Simulation summary

formula; system; theory; remark; harmonic wavenumber of the lowest mode in the band [cm⁻¹]; ω_harm (highest mode of the band) [cm⁻¹]
(2×1)-reconstructed Si(001) with all other surface sites left bare; band of the bend of SnH bonded to three Si (2 modes per cell) at the reacting site before the step Cl* + H* → HCl(g) (at neighbouring atoms of two dimers in one row (Si-Cl and Sn-H)), A_cell = 2.4 nm²; r2SCAN+rVV10; -; 453; 470
α-cristobalite SiO2(101) with a single-silanol density of 4.9 nm⁻²; "band of the C-C stretch of CH3 bonded to C (mixed with the rock of CH3 bonded to C; 2 modes per cell) at the reacting site after the step O-H* + Mo(NtBu)2(NMe2)2 → O-Mo(NtBu)2(NMe2)* + HNMe2, A_cell = 1.6 nm²"; r2SCAN+rVV10; "such values missed their lab check in r2SCAN+rVV10; the product may have lower forms"; 812; 816